Computed values

r²SCAN on r²SCAN+rVV10 geometries predicts that an isolated slab with 6 metal-atom layers built from bulk ferroelectric Pca21 Hf$_{0.5}$Zr$_{0.5}$O$_2$ in the (001) orientation (polarization along c, alternating Hf and Zr planes, 1×2 surface cell, 2 × (OH⁻ on +P, H⁺ on −P), 2 Ga on Hf sites and 1 O vacancy per 53 Å² cell, dopants in the surface cation layer on the +P side) (remark: not checked against measurements) has a ΔE$_{sol}$ per Ga, β-Ga$_2$O$_3$ → m-HfO$_2$ of 0.072 eV per Ga.